Calculated properties

compound	symmetry	case	functional	remark	result
NbV3S12	P1	-	HSE06+D3(BJ)	doubtful	magnetic moment 0.0 μB per atom
trigonal VTaN	P3m1, No. 156	(11-20) facet, film thickness 7.5 Å	optPBE-vdW	-	work function 3.9 eV
Hf2Ge	I4/mcm	Li substituting for Ge, 1 in 8	r2SCAN	-	density of states within about 0.4 eV of the Fermi level 0.546 states/eV per atom
rhombohedral ScLuB2O6	R-3, No. 148	neutral Sc vacancy defect, cell size N_atoms = 40	PBEsol	-	calculated widest gap near the Fermi level 4.083 eV; calculated gap between filled and empty levels 0.000 eV